Calculated properties

compound, symmetry, method, remark, result
WZr3Si3Ge, Pm, HSE06, doubtful: it includes the strain energy of another functional's geometry, formation energy -0.6 eV per atom
YAuSe2, R-3m, WC, -, volume 30 Å³ per atom